Crystal; Case; Theory; Remark; Result
vacuum-separated HfO2 (001) slab containing 6 cation planes and constructed from the non-centrosymmetric orthorhombic structure (space group Pca2_1); polar axis: c, cell area: 26 Å², NH3 uptake: 1 per face per cell, face labels: as-cut polarization; HSE06 on r²SCAN+rVV10 geometries; "not checked against measurements; the film left that phase as it relaxed, and what it became depends on the search; sensitive to the arrangement of H; the k-mesh can miss a band edge"; "ionisation energy (polarization's positive face) 6.08 eV; ionisation energy (polarization's negative face) 6.08 eV; electron affinity (polarization's positive face) 1.06 eV; electron affinity (polarization's negative face) 1.06 eV; calculated band gap (counting any surface states) 5.02 eV"
a free-standing (100) film of 7 cation layers cut from antipolar orthorhombic (Pbca) Hf0.5Zr0.5O2; indexed on a 10.0 × 5.2 × 5.1 Å cell, Hf and Zr in alternate planes, bare; HSE06 on r²SCAN+rVV10 geometries; "not checked against measurements; the k-mesh can miss a band edge"; "ionisation energy (face with the higher vacuum level) 8.17 eV; ionisation energy (face with the lower vacuum level) 8.03 eV; electron affinity (face with the higher vacuum level) 3.11 eV; electron affinity (face with the lower vacuum level) 2.97 eV; calculated band gap (counting any surface states) 5.06 eV"
t-ZrO2 (101) slab in vacuum (P42/nmc, 5 cation layers); Miller indices referred to a 3.6 × 3.6 × 5.2 Å cell, 3 NH3 adsorbed per 45 Å² surface cell on each side; one-shot HSE06 on r²SCAN+rVV10 orbitals and geometries; "not checked against measurements; it may have no barrier to the lower form; sensitive to the arrangement of H; only metastable; the k-mesh can miss a band edge"; "ionisation energy (mean of both faces) 5.26 eV; electron affinity (mean of both faces) 0.66 eV; calculated band gap (counting any surface states) 4.60 eV"